First-principles data

When tetragonal Pt9GaAl2 [#123] is calculated with DFT (r2SCAN), the plasma energy ħω_p is 4.13 eV, the Fermi-surface rms average of vF is 3.76 ×10⁵ m/s, the ρλ is 11.6 ×10⁻¹⁶ Ω m², the lowest Drude plasma frequency is 3.74 eV, the plasma frequency along the direction where it is highest is 4.31 eV and the figure of merit ρλ along the optimal transport axis is 10.8 ×10⁻¹⁶ Ω m². We ran DFT (r2SCAN) on orthorhombic Pt3Cu5 [#65] and found that its plasma energy ħω_p is 5.98 eV, its Fermi-surface rms average of vF is 6.37 ×10⁵ m/s, its ρλ is 9.43 ×10⁻¹⁶ Ω m², its lowest Drude plasma frequency is 5.66 eV, its plasma frequency along the direction where it is highest is 6.50 eV and its figure of merit ρλ along the optimal transport axis is 8.15 ×10⁻¹⁶ Ω m². We ran DFT (r2SCAN) on tetragonal MoGeSi [#129] and found that its plasma energy ħω_p is 2.47 eV, its Fermi-surface rms average of vF is 5.55 ×10⁵ m/s, its ρλ is 46.4 ×10⁻¹⁶ Ω m², its lowest Drude plasma frequency is 2.31 eV, its plasma frequency along the direction where it is highest is 2.76 eV and its figure of merit ρλ along the optimal transport axis is 44.5 ×10⁻¹⁶ Ω m². We ran DFT (r2SCAN) on tetragonal La2Au3Zn4Al [#115] and found that its plasma energy ħω_p is 4.76 eV, its Fermi-surface rms average of vF is 5.48 ×10⁵ m/s, its ρλ is 12.4 ×10⁻¹⁶ Ω m², its lowest Drude plasma frequency is 3.31 eV, its plasma frequency along the direction where it is highest is 5.34 eV and its figure of merit ρλ along the optimal transport axis is 9.88 ×10⁻¹⁶ Ω m². We ran DFT (r2SCAN) on hexagonal Sc4InN2S [#187] and found that its plasma energy ħω_p is 3.63 eV, its Fermi-surface rms average of vF is 4.18 ×10⁵ m/s, its ρλ is 16.5 ×10⁻¹⁶ Ω m², its lowest Drude plasma frequency is 1.02 eV, its plasma frequency along the direction where it is highest is 4.39 eV and its figure of merit ρλ along the optimal transport axis is 11.3 ×10⁻¹⁶ Ω m². When orthorhombic Nb5Fe6Al [#71] is calculated with DFT (r2SCAN), the plasma energy ħω_p is 2.18 eV, the Fermi-surface rms average of vF is 1.96 ×10⁵ m/s, the ρλ is 22.2 ×10⁻¹⁶ Ω m², the lowest Drude plasma frequency is 2.05 eV, the plasma frequency along the direction where it is highest is 2.35 eV and the figure of merit ρλ along the optimal transport axis is 19.9 ×10⁻¹⁶ Ω m². We ran r2SCAN+rVV10 on Cu2GeTe3 [Cc] and found that its plasma energy ħω_p is 0.86 eV, its Fermi-surface rms average of vF is 3.44 ×10⁵ m/s, its ρλ is 238 ×10⁻¹⁶ Ω m², its lowest Drude plasma frequency is 0.60 eV, its plasma frequency along the direction where it is highest is 1.16 eV and its figure of merit ρλ along the optimal transport axis is 138 ×10⁻¹⁶ Ω m². We ran DFT (r2SCAN) on tetragonal CaSc3Pt4 [#123] and found that its plasma energy ħω_p is 6.47 eV, its Fermi-surface rms average of vF is 7.77 ×10⁵ m/s, its ρλ is 9.38 ×10⁻¹⁶ Ω m², its lowest Drude plasma frequency is 6.46 eV, its plasma frequency along the direction where it is highest is 6.51 eV and its figure of merit ρλ along the optimal transport axis is 9.13 ×10⁻¹⁶ Ω m². We ran r2SCAN+U on Rb2Ni3RhF12 [R-3m] and found that its plasma energy ħω_p is 0.74 eV, its Fermi-surface rms average of vF is 0.75 ×10⁵ m/s, its ρλ is 81.5 ×10⁻¹⁶ Ω m², its lowest Drude plasma frequency is 0.58 eV, its plasma frequency along the direction where it is highest is 0.80 eV and its figure of merit ρλ along the optimal transport axis is 80.9 ×10⁻¹⁶ Ω m². We ran DFT (r2SCAN) on V4CAs2N [P-3m1] and found that its plasma energy ħω_p is 3.24 eV, its Fermi-surface rms average of vF is 2.73 ×10⁵ m/s, its ρλ is 13.7 ×10⁻¹⁶ Ω m², its lowest Drude plasma frequency is 3.13 eV, its plasma frequency along the direction where it is highest is 3.44 eV and its figure of merit ρλ along the optimal transport axis is 13.1 ×10⁻¹⁶ Ω m². We ran DFT (r2SCAN) on orthorhombic La6Si7Br3 [#59] and found that its plasma energy ħω_p is 1.70 eV, its Fermi-surface rms average of vF is 3.41 ×10⁵ m/s, its ρλ is 63.2 ×10⁻¹⁶ Ω m², its lowest Drude plasma frequency is 0.23 eV, its plasma frequency along the direction where it is highest is 2.63 eV and its figure of merit ρλ along the optimal transport axis is 27.8 ×10⁻¹⁶ Ω m². When orthorhombic K4P3 [#63] is calculated with r2SCAN+rVV10, the plasma energy ħω_p is 1.39 eV, the Fermi-surface rms average of vF is 2.77 ×10⁵ m/s, the ρλ is 73.9 ×10⁻¹⁶ Ω m², the lowest Drude plasma frequency is 0.36 eV, the plasma frequency along the direction where it is highest is 2.25 eV and the figure of merit ρλ along the optimal transport axis is 28.7 ×10⁻¹⁶ Ω m². We ran DFT (r2SCAN) on tetragonal Ni15IrGe4 [#123] and found that its plasma energy ħω_p is 2.47 eV, its Fermi-surface rms average of vF is 1.92 ×10⁵ m/s, its ρλ is 18.5 ×10⁻¹⁶ Ω m², its lowest Drude plasma frequency is 1.67 eV, its plasma frequency along the direction where it is highest is 2.79 eV and its figure of merit ρλ along the optimal transport axis is 14.9 ×10⁻¹⁶ Ω m². We ran DFT (r2SCAN) on PdAgZn3 [P21/m] and found that its plasma energy ħω_p is 7.44 eV, its Fermi-surface rms average of vF is 11.2 ×10⁵ m/s, its ρλ is 10.2 ×10⁻¹⁶ Ω m², its lowest Drude plasma frequency is 5.54 eV, its plasma frequency along the direction where it is highest is 8.41 eV and its figure of merit ρλ along the optimal transport axis is 8.06 ×10⁻¹⁶ Ω m². When tetragonal La2YCoSn [#123] is calculated with DFT (r2SCAN), the plasma energy ħω_p is 3.83 eV, the Fermi-surface rms average of vF is 5.75 ×10⁵ m/s, the ρλ is 19.7 ×10⁻¹⁶ Ω m², the lowest Drude plasma frequency is 3.48 eV, the plasma frequency along the direction where it is highest is 3.99 eV and the figure of merit ρλ along the optimal transport axis is 18.7 ×10⁻¹⁶ Ω m². When monoclinic Au6ZnSn [#12] is calculated with DFT (r2SCAN), the plasma energy ħω_p is 7.15 eV, the Fermi-surface rms average of vF is 10.1 ×10⁵ m/s, the ρλ is 10.2 ×10⁻¹⁶ Ω m², the lowest Drude plasma frequency is 6.60 eV, the plasma frequency along the direction where it is highest is 7.55 eV and the figure of merit ρλ along the optimal transport axis is 9.34 ×10⁻¹⁶ Ω m². When ε-TiH2 [I4/mmm] is calculated with DFT (r2SCAN), the plasma energy ħω_p is 3.31 eV, the Fermi-surface rms average of vF is 3.32 ×10⁵ m/s, the ρλ is 15.5 ×10⁻¹⁶ Ω m², the lowest Drude plasma frequency is 3.24 eV, the plasma frequency along the direction where it is highest is 3.42 eV and the figure of merit ρλ along the optimal transport axis is 14.4 ×10⁻¹⁶ Ω m². We ran DFT (r2SCAN) on rhombohedral Y8AsP3Se4 [#166] and found that its plasma energy ħω_p is 4.21 eV, its Fermi-surface rms average of vF is 6.86 ×10⁵ m/s, its ρλ is 19.9 ×10⁻¹⁶ Ω m², its lowest Drude plasma frequency is 3.54 eV, its plasma frequency along the direction where it is highest is 4.50 eV and its figure of merit ρλ along the optimal transport axis is 17.5 ×10⁻¹⁶ Ω m². We ran DFT (r2SCAN) on rhombohedral CuAuO2 [#166] and found that its plasma energy ħω_p is 1.35 eV, its Fermi-surface rms average of vF is 2.23 ×10⁵ m/s, its ρλ is 77.4 ×10⁻¹⁶ Ω m², its lowest Drude plasma frequency is 0.87 eV, its plasma frequency along the direction where it is highest is 1.54 eV and its figure of merit ρλ along the optimal transport axis is 63.9 ×10⁻¹⁶ Ω m². We ran DFT (r2SCAN) on cubic MgIrZn2 [#225] and found that its plasma energy ħω_p is 7.29 eV, its Fermi-surface rms average of vF is 9.03 ×10⁵ m/s and its ρλ is 8.71 ×10⁻¹⁶ Ω m². When Ag2Au5Ge2 [P-1] is calculated with DFT (r2SCAN), the plasma energy ħω_p is 4.58 eV, the Fermi-surface rms average of vF is 8.28 ×10⁵ m/s, the ρλ is 21.0 ×10⁻¹⁶ Ω m², the lowest Drude plasma frequency is 3.50 eV, the plasma frequency along the direction where it is highest is 5.19 eV and the figure of merit ρλ along the optimal transport axis is 16.5 ×10⁻¹⁶ Ω m². We ran DFT (r2SCAN) on tetragonal ScCo4Zn8 [#139] and found that its plasma energy ħω_p is 3.99 eV, its Fermi-surface rms average of vF is 4.46 ×10⁵ m/s, its ρλ is 15.6 ×10⁻¹⁶ Ω m², its lowest Drude plasma frequency is 3.08 eV, its plasma frequency along the direction where it is highest is 4.38 eV and its figure of merit ρλ along the optimal transport axis is 13.2 ×10⁻¹⁶ Ω m². We ran DFT (r2SCAN) on orthorhombic Ba3InAlSi2 [#44] and found that its plasma energy ħω_p is 2.10 eV, its Fermi-surface rms average of vF is 3.67 ×10⁵ m/s, its ρλ is 43.2 ×10⁻¹⁶ Ω m², its lowest Drude plasma frequency is 0.64 eV, its plasma frequency along the direction where it is highest is 2.97 eV and its figure of merit ρλ along the optimal transport axis is 22.6 ×10⁻¹⁶ Ω m². We ran DFT (r2SCAN) on CrTi2Se4 [C2/m] and found that its plasma energy ħω_p is 1.00 eV, its Fermi-surface rms average of vF is 1.92 ×10⁵ m/s, its ρλ is 104 ×10⁻¹⁶ Ω m², its lowest Drude plasma frequency is 0.79 eV, its plasma frequency along the direction where it is highest is 1.15 eV and its figure of merit ρλ along the optimal transport axis is 77.4 ×10⁻¹⁶ Ω m².